Sr2GaUO6 (space group P21/c) / r2SCAN+U / effective mass of electrons: 2.40 m0
NaCoGaF6 (space group P-31c) / r2SCAN+U / effective mass of electrons: 14.00 m0
GdMoN₃ (space group C2/c) / DFT-r2SCAN / effective mass of electrons: 2.20 m0
BrCl₄GaPb (space group C2/m) / r2SCAN+rVV10 / effective mass of electrons: 0.77 m0
Al₂GeS (space group I4̄2d) / DFT-r2SCAN / effective mass of electrons: 0.39 m0
C₁₂H₁₈ (space group P1̄) / r2SCAN+rVV10 / effective mass of electrons: 2.10 m0
Ba₂Cu₃F₁₂ (space group P1̄) / DFT-r2SCAN / effective mass of electrons: 1.50 m0
H₂S (space group I4₁/acd) / r2SCAN+rVV10 / effective mass of electrons: 0.71 m0
C₁₃H₁₁BrO₂ (space group P2₁) / r2SCAN+rVV10 / effective mass of electrons: 10.00 m0
alpha-Al2O3 (space group R-3c) / DFT-r2SCAN / effective mass of electrons: 0.40 m0
Cs2PdTeS (space group Imm2) / r2SCAN+rVV10 / effective mass of electrons: 1.10 m0
LiSrLa3MnO8 (space group Amm2) / r2SCAN+U / effective mass of electrons: 5.50 m0
Cs₃Sr₂Te₆U (space group C2/m) / r2SCAN+rVV10 / effective mass of electrons: 4.70 m0
O₇Si₂Sm₂ (space group P1̄) / DFT-r2SCAN / effective mass of electrons: 0.57 m0
Br₄CoPb (space group Cmcm) / r2SCAN+U+rVV10 / effective mass of electrons: 14.00 m0
C₁₂H₁₁N₃O₃ (space group P1̄) / r2SCAN+rVV10 / effective mass of electrons: 5.00 m0
NaNi(SO4)2 (space group P-3) / r2SCAN+U / effective mass of electrons: 3.50 m0
CdHgSSe (space group R3m) / r2SCAN+rVV10 / effective mass of electrons: 0.04 m0
Mn₂O₁₄Si₄Zn₃ (space group C2/c) / r2SCAN+U / effective mass of electrons: 7.90 m0
Cl₈Cs₃KMg₂ (space group P3̄m1) / r2SCAN+rVV10 / effective mass of electrons: 0.44 m0
AlCa₂O₅Rh (space group Cmc2₁) / DFT-r2SCAN / effective mass of electrons: 1.40 m0
Rb(N2)(N3) (space group Pmmn) / r2SCAN+rVV10 / effective mass of electrons: 4.70 m0
Ga₂MgSe₆Te (space group C2/c) / r2SCAN+rVV10 / effective mass of electrons: 0.51 m0
BiPdScSe3 (space group P21/m) / r2SCAN+rVV10 / effective mass of electrons: 0.57 m0
CrO₄V (space group P2₁) / r2SCAN+U / effective mass of electrons: 3.60 m0
Li3RuO4 (space group P2/c) / DFT-r2SCAN / effective mass of electrons: 11.00 m0
Ag₂BaF₈Zr (space group P2/m) / DFT-r2SCAN / effective mass of electrons: 0.63 m0
Br₆K₂LiSb (space group R3̄) / r2SCAN+rVV10 / effective mass of electrons: 0.95 m0
Sr2Bi2O7 (space group Imma) / DFT-r2SCAN / effective mass of electrons: 0.31 m0
Cr₂O₈Rb₂Sr (space group R3̄m) / DFT-r2SCAN / effective mass of electrons: 4.70 m0
HfS2 (space group P21/m) / DFT-r2SCAN / effective mass of electrons: 0.44 m0
AcBiCs₂S₄ (space group P2/m) / r2SCAN+rVV10 / effective mass of electrons: 0.42 m0